Heusler LiAg2Sn(110) slab, 6.9 Å thick layer by DFT (PBEsol) → workfunction 4.27 eV
In2GaAsSb2(010) slab (Imm2, No. 44), 6.6 Å thick layer by DFT (LDA) → workfunction 4.83 eV
hexagonal molybdenum phosphide(11-20) slab, 9.6 Å thick layer by WC → workfunction 4.61 eV
white tin (tin), (110) facet, 6.2 Å thick layer by DFT (PBEsol) → workfunction 4.17 eV; vs experimental value: Sn (β, tetragonal, I41/amd): work function = 4.38 eV (photoelectric)
NbW3 (Cmmm), (010) surface, 9.0 Å film by DFT (PBE) → workfunction 4.67 eV
Hf3S4Se2, neutral Se-site vacancy (site 2 of 2) in a sheet, 27-atom simulation cell by BLYP → workfunction 4.56 eV
ordered Hf0.8Zr0.2N(010) slab (Immm, No. 71), 6.8 Å thick layer by DFT (PBEsol) → workfunction 2.30 eV
selenium monosulfide(001) slab (P4/mmm, No. 123), 8.2 Å thick layer by DFT (LDA) → workfunction 5.40 eV
PtPdGeSi(010) slab (P2_1/m, No. 11), 7.2 Å thick layer by DFT (PBE) → workfunction 4.67 eV
RuCuAl4(11-20) slab (R-3m, No. 166), 8.2 Å thick layer by revPBE → workfunction 4.12 eV
thorium monoantimonide, film, in (001) orientation,, thickness ≈ 13 Å, Sn substituted for the outermost Sb by r2SCAN+rVV10 → workfunction 3.92 eV
RuNiGeSi(001) slab (P2_1, No. 4), 9.4 Å thick layer by DFT (PBEsol) → workfunction 4.78 eV
TlPb, film, in (11-20) orientation,, ~10 Å thick ({110} of the parent cubic lattice), outermost Pb replaced by Cd by DFT (PBEsol) → workfunction 3.90 eV
Cu2Al3(10-10) slab (P-3m1, No. 164), 10.8 Å thick layer by DFT (LDA) → workfunction 4.75 eV
B33 ZrNi(001) slab, 8.0 Å thick layer by DFT (PBEsol) → workfunction 3.98 eV
TaVH (Cm), (010) surface, 6.4 Å film by DFT (PBEsol) → workfunction 3.78 eV
Mo (Im-3m), (001) surface, 4.7 Å film by DFT (PBEsol) → workfunction 4.06 eV; vs experimental value: work function = 4.53 eV (bcc, single crystal, (001) face)
rutile-type iridium oxide(100) slab, 9.1 Å thick layer by r2SCAN+D3(BJ) → workfunction 6.12 eV
CoNiSi2, (010) film, about 12 Å thick (on the ordered crystal's own axes) by DFT (PBE) → workfunction 4.17 eV
CoTi, film, in (110) orientation,, around 8 Å in thickness by revPBE → workfunction 3.98 eV
ordered W0.5Mo0.5Te2 (Pm, No. 6), free-standing 2D crystal, number of layers: 2 by PBE+D3(BJ) → workfunction 4.39 eV
TiPdGe(10-10) slab (P-62m, No. 189), 9.6 Å thick layer by DFT (PBE) → workfunction 4.42 eV
Ru, (0001) film, about 13 Å thick, with Pt for the outermost Ru by DFT (r2SCAN) → workfunction 5.48 eV
PdNiSeTe(11-20) slab (P3m1, No. 156), 5.9 Å thick layer by DFT (PBE) → workfunction 4.75 eV